hexagonal Sc₃Co₂RuSn₃ (P6̄2m)
functional: r2SCAN
remark: metallic, and in good metals electrons carry most of the heat
B/G: 1.94
speed of sound (longitudinal): 4.98 km/s
transverse elastic wave velocity v_t: 2.75 km/s
Debye sound velocity v_D: 3.07 km/s
θ_D: 348 K
minimum lattice contribution to the thermal conductivity: 0.85 W m⁻¹ K⁻¹

orthorhombic VIr₃ (Pmmn)
functional: r2SCAN
CIELAB lightness L*: 85
CIELAB red-green coordinate a*: -1
CIELAB b*: -2
chroma in the CIE L*a*b* colour space: 2

monoclinic rhenium dioxide trifluoride (P2₁/c)
functional: r2SCAN+rVV10
d_NN(Re–O): 1.67 Å
d_NN(Re–F): 1.83 Å

Sr2RhPdAl4 (Amm2)
functional: r2SCAN
product of resistivity and electron mean free path along the least favourable axis: 24.5 ×10⁻¹⁶ Ω m²

CaZr2Zn3 (P4/mmm)
functional: r2SCAN
ħω_p: 2.73 eV
square root of the mean-square Fermi velocity: 4.13 ×10⁵ m/s
product of resistivity and mean free path: 28.6 ×10⁻¹⁶ Ω m²
minimum plasma energy ħω_p: 1.83 eV
highest plasma frequency ω_p in any direction: 3.08 eV
product of resistivity and electron mean free path along the most favourable axis: 22.9 ×10⁻¹⁶ Ω m²

orthorhombic Ba₂Pd₅Sb₄ (Fmmm)
functional: r2SCAN+rVV10
average net Bader charge per Ba atom: 1.33 e
average net Bader charge per Pd atom: -0.53 e
average net Bader charge per Sb atom: 0.00 e

triclinic CsMnSeBr₆ (P1)
functional: r2SCAN+U+rVV10
net magnetic moment μ: 0.00 μ_B/atom

tetragonal Pd₇GaAs₂Te₂ (I4/mmm)
functional: r2SCAN
As 4s PDOS per atom integrated over occupied states: 1.7
E_F-referenced center of mass of the occupied As 4s partial DOS: -11.45 eV
As 4p PDOS per atom integrated over occupied states: 3.4
E_F-referenced center of mass of the occupied As 4p partial DOS: -3.71 eV
Te 5s PDOS per atom integrated over occupied states: 1.8
E_F-referenced center of mass of the occupied Te 5s partial DOS: -11.59 eV

monoclinic Ba₆Ga₂O (P2₁/c)
functional: r2SCAN
O 2p PDOS per atom integrated over occupied states: 5.3
E_F-referenced center of mass of the occupied O 2p partial DOS: -3.87 eV

rhombohedral Sc₃Fe₇Ga₂ (R3̄m)
functional: r2SCAN
magnetic moment on the gallium atom: -0.12 μ_B

monoclinic Ca₆Co₅O₁₅ (C2)
functional: r2SCAN+U
magnetisation μ_0M: 0.040 T

Y5In2Te2 (Cmce)
functional: r2SCAN+rVV10
magnitude of the Y spin magnetic moment with spin-orbit coupling: 0.28 μ_B
net spin magnetic moment including spin–orbit interaction: 3.00 μB per formula unit

orthorhombic Sc₆Fe₂Sn (Immm)
functional: r2SCAN
average volume per atom: 20.9 Å³ per atom

monoclinic TaNb₂Te₆ (C2/m)
functional: r2SCAN+rVV10
average net Bader charge per Ta atom: 1.38 e
average net Bader charge per Nb atom: 1.16 e
average net Bader charge per Te atom: -0.62 e

cubic VMnRuAl (F4̄3m)
functional: r2SCAN
V 3d PDOS per atom integrated over occupied states: 3.8
E_F-referenced center of mass of the occupied V 3d partial DOS: -2.61 eV
Mn 3d PDOS per atom integrated over occupied states: 5.9
E_F-referenced center of mass of the occupied Mn 3d partial DOS: -2.36 eV
Ru 4d PDOS per atom integrated over occupied states: 7.5
E_F-referenced center of mass of the occupied Ru 4d partial DOS: -3.22 eV

tetragonal Sr₂MgO₂Cl₂ (I4/mmm)
functional: r2SCAN shifted to the HSE06 gap
long-wavelength refractive index: 1.78
optical dielectric constant: 3.18
n at 589 nm: 1.80
birefringence Δn at long wavelengths: 0.046
589 nm birefringence: 0.050
V_d: 50